According to GGA-PBE, cubic NbAg in Pm-3m, no. 221 has a D(E) averaged from about 0.2 eV below to about 0.2 eV above EF of 0.869 states/eV per atom and an avg. Fermi velocity vF of 3.556 10⁵ m/s.